| Formula | Symmetry | Functional | γ (r2SCAN, with SOC correction if any) [mJ/(mol K²)] |
|---|---|---|---|
| MnGaSi | I4/mmm, no. 139 | r2SCAN with the coupling to phonons | 3.60 |